According to MACE-MPA-0 (machine-learned potential), CsAu2P in Cmcm, orthorhombic has a bulk modulus of 28 GPa.
According to PBEsol, MnCu3Al4 in P4/mmm, tetragonal has a bulk modulus of 140 GPa.